At the HSE06@PBE level, hexagonal MoSeTe [P6_3mc] (+1.5% (0001) biaxial strain, out-of-plane dimension fixed) shows a computed smallest direct gap of 1.636 eV.
At the GGA-PBEsol level, monoclinic CdSe2O5 [C2/c] shows a CBM effective mass of 0.81 m_e.
At the GGA-PBE level, rhombohedral Zn2SSe [R3m] shows a cell volume per atom of 21.9 Å³/atom.
At the GGA-PBE level, AgAuHgSiS4 [I-4] (remark: doubtful: it includes the strain energy of another functional's geometry) shows a formation energy per atom of -0.22 eV/atom.